[vdW-DF-cx] Ba1 Li2 O7 Ta2 (space group I4/mmm), +1.5% uniaxial strain along [110], other dimensions held: m_e* = 0.42 m0
[MACE-MPA-0 (machine-learned potential)] Fe7 Mn1 Ni5 Pt1 (space group P4mm): lowest zone-centre optic mode frequency (negative when imaginary) = 42.18 cm⁻¹
[MACE-MPA-0+D3(BJ) (machine-learned potential)] MgZn2In2O6 (space group R3m), +0.8% biaxial strain in the (0001) plane: volume = 13 A^3/atom
[PBEsol] Lu1 O7 Si2 Y1 (space group C2), at 3 GPa: calculated bandgap = 4.8 eV